First-principles data

Calculations on beta2-Na2ThF6 with at 1064 nm, r2SCAN carried to HSE06's gap by Miller's rule yield a largest d for like polarisations at 1064 nm of 0.27 pm/V, a powder's d at 1064 nm of 0.19 pm/V, a phase-matched d²/n³ at 1064 nm of 0.017 pm²/V² and a phase-matched effective d at 1064 nm in the best direction of 0.23 pm/V.